Simulation summary

C6H11NO2 [Pna21], at 2 GPa by DFT-LDA → calculated VBM–CBM gap 4.6 eV
Mg2CdZnSe4 [No. 8] by vdW-DF-cx → formation energy -0.9 eV per atom
Y5SbBi4 [No. 87] by DFT (PBEsol) → formation energy -1.0 eV per atom
cubic palladium diselenide, at 4 GPa by hybrid DFT (HSE06) → electronic density of states near the Fermi level (within about 0.4 eV) 0.454 states/eV per atom
CdOsH6 [No. 148] by DFT (r2SCAN) (remark: doubtful: the cells may be in different spin or electronic states, so their differences needn't come from the stated change) → electronic density of states near the Fermi level (within about 0.2 eV) 0.709 states/eV per atom
Sn2ZrS3Te3 [No. 156] by rev-vdW-DF2 → calculated VBM–CBM gap 0.0 eV
In4AlP3SbAs [No. 8], P1 order with 67% unlike pairs by PET-MAD-S 1.6 (machine-learned potential) → formation energy -0.4 eV per atom
SbN9 [R-3], at 0.5 GPa by evGW0@r²SCAN → calculated smallest direct gap 5.140 eV, median energy of optical transitions 8.189 eV
Cu4CdAl [No. 12] by DFT (PBEsol) → electronic density of states near the Fermi level (within about 0.2 eV) 0.264 states/eV per atom
C7H3F2As [No. 11], at 2 GPa by r²SCAN+rVV10 → direction-averaged hole mass m_h (harmonic mean) 2.217 m0
C12H12N2Te2 [P-1], at 4 GPa by DFT-LDA → direction-averaged hole mass m_h (harmonic mean) 0.753 m0
PdNiIn2Bi [No. 156], +2.25% biaxial strain in the (10-10) plane by DFT (r2SCAN) → c lattice constant 6.064 Å, density 9.531 g/cm^3, mean nearest-neighbour distance 2.736 Å, d_min(In–first shell) 2.703 Å, maximum distance from In to its first-shell neighbors 3.338 Å, ε_zz (z normal to the (10-10) plane) -2.678 %
Ni2Cu2Al3 [I4mm] by DFT (r2SCAN) → calculated VBM–CBM gap 0.0 eV
PdCuPSeS [Cmc21] by DFT (r2SCAN) → electronic density of states near the Fermi level (within about 0.2 eV) 0.230 states/eV per atom
Mg4Sn3 [No. 71], at 1.5 GPa by DFT (r2SCAN) → volume 23 A^3/atom
TaCoSi [No. 216] by hybrid DFT (HSE06) → calculated smallest direct gap 2.269 eV